compound  system  method  remark  in-plane IR intensity per cell (x + y) [km/mol]
α-cristobalite SiO2(101) with 4.9 single silanols per nm²  band of the C-C stretch of CH bonded to two C and Hf (mixed with the bend of CH bonded to two C and Hf; C-C stretch of CH3 bonded to C; the higher in wavenumber of 2 such; one mode per cell) at the reacting site after the step O-H* + Hf(MeCp)2Me(OMe) → O-Hf(MeCp)Me(OMe)* + MeCpH, 1.6 nm² cell  DFT (PBEsol)  not checked against measurements; the product may have lower forms; rough, from few k-points  3.4